First-principles data

[PBE0-D3(BJ)//ωB97X-D3(BJ)] gaseous PtO(CH3)2(CO): energy of the triplet relative to the singlet = 54.4 kJ/mol